Calculated properties

Within r2SCAN+rVV10, an SnS-type monolayer of SnSe (at +2% strain along the armchair axis with the other axis held, in a form with the polar displacement turned along the zigzag axis, on the polar form's lattice) (remark: not checked against measurements) is found to have a total energy minus that of the polar form of 113.04 meV per 4-atom cell.